H-substituted Cu(100) (one host atom replaced in the top layer), including vacancy formation, with H sitting at the side of the vacancy
functional: rev-vdW-DF2
remark: this method missed its lab check on pure metals
substitution energy (H taken from gaseous ½ H2, Cu returned to solid Cu): 0.32 eV
segregation energy (from the like site 5.4 Å deep, negative if this site is favored): -0.96 eV

Ta2C (space group P-3m1), Cd replacing Ta, rich limits from the elemental reference phases or the onset of spontaneous vacancy formation, neglecting secondary compound phases
functional: PBEsol on r²SCAN geometries
remark: not checked against measurements
solution energy (Ta-rich, Cd from bulk Cd): 3.75 eV
solution energy (C-rich, Cd from bulk Cd): 2.75 eV

wurtzite AlN, Ge replacing Al paired with Si replacing Al, charge -2, Cs symmetry, local vibrational mode: the only one, mainly a stretch of N-Si
functional: DFT-r2SCAN
share of the mode's kinetic energy (on an N 1.65 Å from the defect's Si): 0.72
share of the mode's kinetic energy (on the defect's Si): 0.21
angle of the motion from the c axis (for the defect's Si): 14 degrees

gas-phase reaction Mo(cyclo[CH2CHCHCHCHCHCH])(CO)2 + Si(CH3)(OSiH3)3 → Mo(cyclo[CH2CHCHCHCHCHCH])(Si(OSiH3)3)(CH3)(CO)2, second reactant: a molecular model of a methyl; surface modeled: a low-k organosilicate
functional: ωB97X-D3(BJ)
remark: the path may end in a higher isomer of the product
Hirshfeld charge on the Mo in the product: 0.32 e

monoclinic (P21/c) HfO2 with La on 3.12% of the cation sites and P on 3.12% of the cation sites, stress-free, one quasi-random Hf30LaPO64 cell
functional: DFT (LDA)
mean static permittivity (at fixed strain): 17.6
lowest principal static permittivity (at fixed strain): 14.9
middle principal static permittivity (at fixed strain): 18.1
highest principal static permittivity (at fixed strain): 19.9

amorphous InGaZnO_x (In/Ga/Zn molar ratio 2/1/2), hydroxyl's O at interstitial H (charge -1; with two electrons trapped on metals)
functional: HSE06 on r²SCAN geometries
remark: such values missed their lab check; a learned potential made the glass; most sites may ionize in a larger cell; some sites aren't minima in HSE06; most sites include a lasting rearrangement of the glass; most sites are probably less stable than at charge +1
size of the quadrupole coupling C_Q of ¹⁷O (mean over the 7 sites where it's bonded to 2 In and 1 Zn): 5.02 MHz
size of the quadrupole coupling C_Q of ¹⁷O (mean over the 6 sites where it's bonded to 1 In and 2 Zn): 5.85 MHz

CoAl (space group Pm-3m), free-standing 1.91 nm diameter [110] nanowire, 102 atoms per repeat, as Al51Co51
functional: RPBE on rescaled PBEsol geometries
remark: this method missed its lab check on elements' work functions
work function: 4.18 eV

Ge dangling bond back-bonded to two Ge and one O near the Al2O3/Ge(001) interface, 0.9 Å into the Ge from interface 1, the upper (001) face of Ge against Al2O3, total charge -1, reaction: Ge-H + H in a bond of the channel → bare Ge + H2
functional: DFT-HSE06
remark: one path at one site in one model; not checked against measurements
energy of the transition state relative to the neutral dangling bond alone, H2 in the gas and an electron at the conduction edge of Ge: 1.16 eV
energy of the final state relative to the neutral dangling bond alone, H2 in the gas and an electron at the conduction edge of Ge: -0.44 eV

(100) surface of β-ZrF4 with one ZrF4 unit added, reaction Zr(HCOO)2* + 2 F* → ZrF2(HCOO)2(g) at the added Zr atom (originally bonded to 6 F), cell area 1.54 nm²
functional: r²SCAN+rVV10
remark: not checked against measurements
desorption energy of the etch product: 3.36 eV

CdS (space group P63mc), B4 structure, fully relaxed (pure) shear in the (0001)[2-1-10] system
functional: DFT-r2SCAN
stiffness of the softest long-wavelength acoustic wave (at 24.5% shear strain): 3.2 GPa

Sb-doped Si3Ge (P-4m2, 1.04% of Si sites substituted, 3.8×10²⁰ cm⁻³), chemically ordered alloy, supercell of neutral dopants, mm2 dopant site with 2 Si and 2 Ge nearest neighbors, lattice constants from undoped r2SCAN, SOC not included
functional: HSE06 on r²SCAN geometries
remark: not checked against measurements
calculated band gap of the undoped host: 0.905 eV

4H-SiC, Ir interstitial, 4H polytype, charge +2, spin 1/2, about Cs symmetry, nucleus: Si with 4 C at 1.77 to 2.05 Å and 1 Ir at 2.20 Å, 2.2 Å from the atom with the most spin, mean of 2 alike
functional: DFT-HSE06
remark: this charge is never the stable one; sensitive to the k-mesh
net spin on the atom (in its Voronoi cell): 0.032 electrons
net p spin on the atom (in its PAW sphere): 0.018 electrons